Calculated properties

r2SCAN+rVV10 gives (NH₄)₂Cd₃(SO₄)₃(OH)₂·2H₂O (Cmc2₁, no. 36) an E_hull of 0.0 meV/atom, a cohesive energy of the solid of 3.86 eV/atom and a ρ of 3.34 g/cc. r2SCAN+rVV10 gives Cr2 Mn3 Te8 (P3̄m1, no. 164) a Mn–Te nearest-neighbor distance of 2.72 Å and a Cr–Te nearest-neighbor distance of 2.75 Å. r2SCAN predicts that Au2 Ga2 Sn1 (P6₃/mmc, no. 194) has a heat of formation of -0.20 eV/atom. r2SCAN predicts that η-W₆Co₆C has a V_zz(W) of 9.95 ×10²¹ V/m², an electric field gradient asymmetry η at the tungsten nucleus of 0.25 and a V_zz(C) of 0.00 ×10²¹ V/m². r2SCAN+rVV10 gives Sn1 Te4 Zr1 (Cmc2₁, no. 36) an average Bader volume per Zr atom of 15.2 Å³, an average Bader volume per Sn atom of 24.0 Å³ and an average Bader volume per Te atom of 38.2 Å³. r2SCAN predicts that Rh1 Se2 Y3 (Immm, no. 71) has an average Bader volume per Y atom of 15.9 Å³, an average Bader volume per Rh atom of 33.6 Å³ and an average Bader volume per Se atom of 32.0 Å³. r2SCAN gives Cu2 Si1 Zn1 (R3̄m, no. 166) a heat of formation of 0.04 eV/atom. r2SCAN gives Al1 Au6 Bi1 (P4/mmm, no. 123) (remark: elastically unstable) an elastic constant C11 of 122 GPa, an elastic constant C12 of 128 GPa, an elastic constant C13 of 98.8 GPa, an elastic constant C33 of 140 GPa, an elastic constant C44 of 26.2 GPa and an elastic constant C66 of 33.6 GPa. r2SCAN gives K3 O6 Pu1 Y2 (C2/m, no. 12) an electron effective mass for density of states calculations of 13 m₀, an effective DOS N_c (T = 300 K) of 1.2e+21 per cm³, an E(next same-spin CB) − E(lowest CB) of 0.05 eV, an effective hole mass for density of states calculations of 23 m₀, an effective density of states in the valence band at room temperature of 2.8e+21 per cm³ and a ΔE to next VB (same spin) of 0.00 eV. r2SCAN predicts that Ag1 Ca2 Cu3 Sb4 (P4̄m2, no. 115) has a wavelength of the reflectance dip of 680 nm and a reflectance R(λ_dip) of 34 %. r2SCAN gives In1 Mo1 Rh2 (P4/mmm, no. 123) an average Bader volume per Rh atom of 16.6 Å³, an average Bader volume per Mo atom of 13.5 Å³ and an average Bader volume per In atom of 15.1 Å³. r2SCAN+rVV10 shifted to the HSE06 gap gives Rb3Cu3P2 (R-3m) a calculated absorption onset energy minus bandgap of 0.26 eV, a direct absorption edge (α = 10 μm⁻¹) of 2.55 eV, a direct contribution to the absorption coefficient at 589 nm of 0.00 per μm and a photovoltaic efficiency limit of a 0.5 μm film from direct optical transitions of 16.2 %. r2SCAN+rVV10 shifted to the HSE06 gap predicts that Cu1 K2 S4 V1 (Fddd, no. 70) has a static refractive index n(0) of 2.32, a high-frequency dielectric constant ε_∞ of 5.38, a refractive index at a wavelength of 589 nm of 2.58, a zero-frequency electronic birefringence Δn(0) of 0.280, a birefringence (λ = 589 nm) of 0.401 and a direct absorption edge (α = 1 μm⁻¹) of 2.54 eV. r2SCAN+rVV10 gives Br2 I4 Pb3 (R3̄m, no. 166) a V_zz(Br) of -3.93 ×10²¹ V/m², an electric field gradient asymmetry η at the bromine nucleus of 0.00, a magnitude of the Br quadrupole coupling constant of 29.3 MHz and a highest nuclear quadrupole resonance frequency of bromine of 14.7 MHz. r2SCAN predicts that Co3 Ni1 Pt12 (P4/mmm, no. 123) has a nickel site moment of 0.96 Bohr magnetons. HSE06 gives Br6 K2 Mn1 (P2₁/c, no. 14) a calculated E_g^dir of 0.90 eV.